Simulation summary

H at a subsurface interstitial site of Mo(100), most favorable subsurface site in the top 2.15 Å for the most weakly adsorbed atom at a coverage of 10.1 H atoms per nm² (8 per supercell), the rest left on the surface by rev-vdW-DF2 -> greatest distance moved by a host atom under the combined influence of the cell's H atoms 0.58 Å, H-induced host strain energy (supercell total for all H atoms) 0.91 eV